Simulation summary

[LDA] Ni6GaBi in Pmm2: electronic DOS in a window of about ±0.2 eV centered on the Fermi energy = 0.718 states/eV per atom